HSE06//r2SCAN+rVV10 predicts that the removal of one surface atom as SiF4(g) on 4H-SiC(000-1), with one H on each top C atom, after replacing 12.2 H per nm² by F (0.98 nm² cell) (remark: not checked against measurements; a rebuilt layer, which a real surface needn't reach; an upper bound; on the hexagonally stacked one of this polytype's two terraces) has a removal energy (at the easiest site found, with any ligands taken from the surface) of 8.44 eV. rev-vdW-DF2//r2SCAN+rVV10 gives the removal of one surface atom as SiCl2(g) on Si(111)-(2×2) with adatoms and rest atoms and 7.8 HCl nm⁻² adsorbed on the initially clean surface (cell area 1.53 nm²) (remark: not checked against measurements; a rebuilt layer, which a real surface needn't reach; an upper bound) a removal energy (at the easiest site found, with any ligands taken from the surface) of 1.42 eV.